{"compound": "tetragonal LaAg2Al2", "space_group": "I4/mmm, #139", "method": "PET-MAD-S 1.6 (machine-learned potential)", "remark": "doubtful: it relaxed to a cell whose proportions differ from the given one's by over 8%", "bulk elastic modulus [GPa]": 76}
{"compound": "orthorhombic ordered Na2AgP0.5Sb0.5", "space_group": "Amm2, #38", "method": "PBEsol", "bulk elastic modulus [GPa]": 30}